DFT results

clean m-HfO2(-111) surface with an adsorbed Zn_6 cluster, lowest in energy among the heaped or upright isomers
functional: r2SCAN+rVV10
minimum Zn–Zn distance within the cluster: 2.44 Å
distance to the nearest surface O atom: 1.94 Å
total Bader charge of the cluster: 0.31 e
cluster-projected net spin moment, Hirshfeld scheme: 0.0 μ_B
adhesion energy relative to the free cluster frozen in its supported geometry (positive = bound): 3.14 eV

6-atom Zn cluster on the Ru(0001) surface, minimum-energy surface-parallel geometry
functional: r2SCAN+rVV10
minimum Zn–Zn distance within the cluster: 2.64 Å
distance to the nearest surface Ru atom: 2.56 Å
total Bader charge of the cluster: 0.78 e
cluster-projected net spin moment, Hirshfeld scheme: 0.0 μ_B
adhesion energy relative to the free cluster frozen in its supported geometry (positive = bound): 11.76 eV

supported Zn_5 cluster on bare AlN(10-10), lowest in energy among the heaped or upright isomers
functional: r2SCAN+rVV10
minimum Zn–Zn distance within the cluster: 2.38 Å
distance to the nearest surface N atom: 2.00 Å
total Bader charge of the cluster: 0.06 e
cluster-projected net spin moment, Hirshfeld scheme: 0.0 μ_B
adhesion energy relative to the free cluster frozen in its supported geometry (positive = bound): 4.40 eV

Zn_5 cluster on 1L-WSe2, minimum-energy surface-parallel geometry
functional: r2SCAN+rVV10
minimum Zn–Zn distance within the cluster: 2.55 Å
distance to the nearest surface Se atom: 3.06 Å
total Bader charge of the cluster: 0.34 e
cluster-projected net spin moment, Hirshfeld scheme: 0.0 μ_B
adhesion energy relative to the free cluster frozen in its supported geometry (positive = bound): 1.54 eV